Computed values

optB88-vdW predicts that In$_4$NSbPAs [Cm] (remark: doubtful: it includes the strain energy of another functional's geometry) has an energy of mixing from In4NP2As and In4NSb2As in the Cm structure of -5.214 meV/atom.
HSE06 gives Sc6Ga2C [Fm-3m] (on the lattice of Sc6Ga2O) (remark: doubtful: the average over energy may be far from the value at the Fermi level itself, and can even change the other way) a density of states within about 0.2 eV of the Fermi level of 0.612 states/eV per atom.